Calculated properties

According to SevenNet-0+D3(BJ) (machine-learned potential), a (11-20)-oriented rhombohedral HgZnO₂ surface (R-3m, #166) (9.6-Å-thick slab) has a surface energy of 0.62 J/m².
According to HSE12s, the (11-20) surface of SrMgPd4Sn2 (R-3m) (11.3 Å film) (remark: doubtful: it includes the strain energy of another functional's geometry) has a surface energy of 0.89 J/m².
At the DFT-HSE06 level, a (100)-oriented tetragonal Ir₄Ni surface (I4/m, #87) (14.9-Å-thick slab) (remark: doubtful: it includes the strain energy of another functional's geometry) shows a surface energy of 3.45 J/m².
According to DFT-r2SCAN, the (10-10) surface of Y3PdAl3Si2 (P-62m) (5.9 Å film) has a surface energy of 1.32 J/m².